DFT results

PBEsol gives Li2LaYTe4 (space group P2/m) a formation energy of -1.3 eV atom⁻¹.